DFT results

With r²SCAN, we obtain for the (0001) surface of CaLa₄Ti₄O₁₅ (space group P3̄c1) a γ_surf of 0.92 J/m2.
With r²SCAN, we obtain for the (001) surface of Sr₂CuO₂Cl₂ (strontium copper oxychloride) (space group I4/mmm) a γ_surf of 0.13 J/m2.
Calculations on the (213) surface of K2OsO2Cl4 (space group I4/mmm) with r²SCAN+rVV10 yield a γ_surf of 0.20 J/m2.
Calculations on the (0001) surface of LaAuCd (space group P6̄2m) with r²SCAN yield a γ_surf of 1.02 J/m2.